amorphous form of InGaZnO4, O atom (neighbours Zn at 1.92 Å (which has 5 O), Zn at 2.00 Å (4 O), In at 2.09 Å (6 O), In at 2.51 Å (6 O); 2.52 Å from the defect) at interstitial H (charge 0; as H on metal; nearest metals Zn at 1.7 Å, In at 2.1 Å, In at 2.7 Å, In at 3.1 Å and Ga at 3.3 Å) by HSE06 on r2SCAN geometries (remark: a learned potential made the glass; the structure isn't a minimum in HSE06; this form is never the stable one in HSE06) -> s-like net spin within the atom's PAW radius 0.005 electrons, p-projected spin density integrated over the atomic PAW sphere 0.094 electrons